Simulation summary

Compound, Case, Method, Remark, Vacuum level with the adsorbate relative to that of the adsorbate-free surface [eV]
CH₃-terminated amorphous SiO₂ (4.1 Si-CH₃ nm⁻²), "reacted tBuCOOH (turned into C6H13O2 (with CH3 from the slab, on Si)), coverage 0.69 per nm²", r²SCAN on r²SCAN+rVV10 geometries, "one small patch, and a learned potential made the glass; other products may be lower", 0.05